Simulation summary

1. amorphous Si–N (83 at.% Si and 17 at.% N, ρ = 2.395 g/cm³): r²SCAN with HSE06's shift (remark: a learned potential made the glass; this method failed a lab check: refractive index) n at 633 nm 3.914
2. amorphous Si–N (66 at.% Si and 34 at.% N, ρ = 2.338 g/cm³): r²SCAN with HSE06's shift (remark: a learned potential made the glass; this method failed a lab check: refractive index) n at 633 nm 3.126
3. amorphous Si-H (43 at.% H, balance Si, ρ = 1.769 g/cm³): r²SCAN with HSE06's shift (remark: a learned potential made the glass; this method failed a lab check: refractive index) n at 633 nm 2.922
4. amorphous In0.9Mg0.1O1.45: r²SCAN with HSE06's shift (remark: a learned potential made the glass) n at 633 nm 2.108